Computed values

At the r2SCAN ΔSCF on r2SCAN+rVV10 geometries level, a C atom (in CH3; bonded to 3 H, and to 3 Mo of the surface) of the adsorbed product of the step InMe3 → InMe2* + Me* on bare Mo(110) (coverage 0.89 per nm²) (remark: not checked against measurements; the product may have lower forms) shows a chemical shift ΔE_b of the C 1s core level, vacuum-referenced by adding the adsorbate-free surface's work function, relative to C bound to 3 H and In in an isolated In(CH3)3 molecule of -0.52 eV, an initial-state part of the C 1s shift (relative to C bonded to 3 H and In in gaseous InMe3, after adding the adsorbate-free surface's work function) of 2.24 eV and a final-state (screening) part of the C 1s shift (relative to C bonded to 3 H and In in gaseous InMe3, after adding the adsorbate-free surface's work function) of -2.76 eV. According to rev-vdW-DF2, the CH3C adlayer on the Si-terminated TiSi(210) surface (b < c < a) (in-plane cell area 0.97 nm²) (remark: not checked against measurements) has an E_f per adsorbate at 1.0 nm⁻² (average, referenced to CH4(g) and H2(g)) of 1.65 eV, an E_f per adsorbate at 2.1 nm⁻² (average, referenced to CH4(g) and H2(g)) of 1.65 eV, an E_f per adsorbate at 3.1 nm⁻² (average, referenced to CH4(g) and H2(g)) of 1.65 eV, an E_f per adsorbate at 4.1 nm⁻² (average, referenced to CH4(g) and H2(g)) of 1.65 eV, an E_f per adsorbate at 5.1 nm⁻² (average, referenced to CH4(g) and H2(g)) of 1.79 eV and an E_f per adsorbate at 6.2 nm⁻² (average, referenced to CH4(g) and H2(g)) of 1.87 eV. At the LDA level, t-ZrO2 (space group P42/nmc) with 12.5% Ge placed in adjacent cation planes in turn, the planes perpendicular to b of the polar phase (variable-cell relaxation to zero stress, Zr28Ge4O64 supercell) (remark: the same calculation in r2SCAN+rVV10 missed its lab check) shows a mean strain-clamped static permittivity, electronic plus ionic of 28.7, a lowest principal static dielectric constant at constant strain of 26.3, an intermediate principal component of the static permittivity tensor (clamped) of 26.6 and a largest principal static ε_r at constant strain of 33.1. According to r2SCAN+rVV10//rev-vdW-DF2, MoOCl4(ads) on Mo5Si3(110) with Si termination (remark: the same calculation in rev-vdW-DF2 missed its lab check on binding energies) has a harmonic Gibbs free energy of adsorption at 10 Pa and 200 °C of -2.36 eV, a harmonic Gibbs free energy of adsorption at 10 Pa and 300 °C of -2.07 eV and a harmonic Gibbs free energy of adsorption at 10 Pa and 400 °C of -1.77 eV. At the r²SCAN level, dysprosium-doped Hf0.5Zr0.5O2, monoclinic P21/c polymorph, 6.25% cation-site substitution, 1.56% of O sites vacant as compensation (fully relaxed, single Hf15Zr15Dy2O63 SQS) (remark: not checked against measurements) shows a mean optical dielectric constant of 4.62. According to HSE06 ΔSCF on r2SCAN+rVV10 geometries, a surface O atom (bonded to H and Si, and to B of the adsorbate; donating an H bond to O; level with the adsorbate-free surface's top heavy atom) beside intact adsorbed BH3 on hydroxylated α-cristobalite SiO2(101) (single silanols, 4.9 OH/nm²) (adsorbed at an areal density of 0.61/nm²) (remark: its lab check passed, but had no case like this) has an O 1s BE (vs. E_vac of the adsorbate-free surface, one-point calibration to experiment) of 539.86 eV and an O 1s binding energy shift relative to the substrate peak of 1.91 eV. According to HSE06 on r2SCAN+rVV10 geometries, monoclinic (P21/c) ZrO2 with La on 6.25% of the cation sites, Ge on 3.12% of the cation sites and compensating vacancies on 1.56% of the O sites (stress-free, one quasi-random Zr29La2GeO63 cell) (remark: not checked against measurements) has a calculated E_g (counting any defect levels) of 5.2 eV. According to transition-state theory on CCSD(T)//PBE0-D3(BJ), the gas-phase reaction TaI5 + H2O → TaI4(OH) + HI (remark: not checked against measurements; the barrier from the reactants' complex may be much higher) has a log10 k_eff (s⁻¹) per molecule at 100 Pa co-reactant pressure and 200 °C of 0.3, a log10 k_eff (s⁻¹) per molecule at 100 Pa co-reactant pressure and 300 °C of 0.7 and a log10 k_eff (s⁻¹) per molecule at 100 Pa co-reactant pressure and 400 °C of 1.0. According to HSE06+rVV10 on r2SCAN+rVV10 geometries, lone magnesium adatom on suspended monolayer 1H-WSe2 with one W vacancy and its entire first Se coordination shell of six atoms also vacant (remark: the same calculation in r2SCAN+rVV10 missed its lab check; the empty opening is metastable) has an E_bind at the most favourable binding site, free-atom reference, positive when bound of 4.05 eV and an energy at the global minimum site vs. adatom on the pristine sheet of -3.75 eV. According to ωB97M-V//ωB97X-D3(BJ), gas-phase fragmentation of the GaBr3⁻ anion to GaBr2⁻ and atomic bromine (remark: not checked against measurements) has a D(0 K) of 2.27 eV. According to HSE06 on r2SCAN geometries, a Ga atom (bonded to 4 O; 2.26 Å from the defect) at interstitial H (charge -1; as a hydroxyl; nearest metals Ga at 2.3 Å, Zn at 2.4 Å, Zn at 2.5 Å, Zn at 2.6 Å and Zn at 2.6 Å) in amorphous indium gallium zinc oxide with an atomic ratio of In:Ga:Zn = 1:3:6 (remark: such values missed their lab check; a learned potential made the glass; metals trap two of the electrons, and in HSE06 such forms are almost never as stable as charge +1; includes a lasting rearrangement of the glass) has a ⁷¹Ga C_Q of -21.5 MHz. According to ωB97M(2)//PBE0-D3(BJ), the gas-phase reaction Hf(nPr)(NMe2)3 → HfH(NMe2)3 + propene (remark: not checked against measurements) has a molar enthalpy of reaction, Δ_rH_m, at 298 K of 109.4 kJ mol⁻¹.